Calculated properties

Cs2PoI6 [I4/m] by DFT-r2SCAN (remark: doubtful) -> harmonic mean of the directional hole effective masses 0.942 mₑ
Bi2TlO4F [C2/m] by TASK (remark: doubtful) -> harmonic mean of the directional hole effective masses 2.044 mₑ
Cs2HgSe [Fm-3m] by vdW-DF2 (remark: doubtful) -> harmonic mean of the directional hole effective masses 1.325 mₑ
GaB2N2P [I-4m2] by DFT-PBEsol -> harmonic mean of the directional hole effective masses 0.331 mₑ, GH 163.8 GPa, Hill-averaged Young's modulus 391.4 GPa, stiffness matrix element C11 447.6 GPa, stiffness matrix element C12 38.34 GPa
YAgSSe [P21] by DFT-r2SCAN -> harmonic mean of the directional hole effective masses 0.565 mₑ
CaTlSbBr3Cl3 [P1] by DFT-r2SCAN -> harmonic mean of the directional hole effective masses 1.691 mₑ, highest Gamma-point phonon wavenumber of the calculated cell 238.5 cm⁻¹, E_mix (ref. CaTlSbCl6 and CaTlSbBr6, both P312) -0.832 meV/atom
BaMgSbH [P3m1] by DFT-r2SCAN -> harmonic mean of the directional hole effective masses 0.575 mₑ
InGa4Al2As7 [R3m] by DFT-PBEsol (remark: doubtful: the gap is so narrow that the bands may be inverted) -> harmonic mean of the directional hole effective masses 0.116 mₑ
KMg2InSe2S2 [Fmm2] by DFT (LDA) (remark: doubtful) -> harmonic mean of the directional hole effective masses 0.894 mₑ
CdHgZn4Te6 [P3m1] by DFT-r2SCAN -> harmonic mean of the directional hole effective masses 0.267 mₑ
Tl2Na2TiTe4 [C222] by DFT-PBEsol -> harmonic mean of the directional hole effective masses 0.960 mₑ
Mg2ZrTiO6 [C2/m] by DFT-PBEsol -> harmonic mean of the directional hole effective masses 1.051 mₑ, GH 91.43 GPa, Hill-averaged Young's modulus 236.7 GPa, Poisson's ratio from the Hill-averaged bulk and shear moduli 0.294, isotropic aggregate VP 8.524 km/s
post-aragonite SrCO3 [Pmmn] by DFT-r2SCAN (remark: doubtful) -> harmonic mean of the directional hole effective masses 1.705 mₑ
GeSiS4 [I-4] by DFT-r2SCAN -> harmonic mean of the directional hole effective masses 1.216 mₑ
I8Br3Cl [P1] by r2SCAN+D3(BJ) (remark: doubtful) -> harmonic mean of the directional hole effective masses 1.050 mₑ
LiTiNO [P-6m2] by DFT-PBEsol -> harmonic mean of the directional hole effective masses 1.128 mₑ, GH 72.59 GPa, Hill-averaged Young's modulus 192.6 GPa, stiffness matrix element C11 251.2 GPa, stiffness matrix element C12 201.8 GPa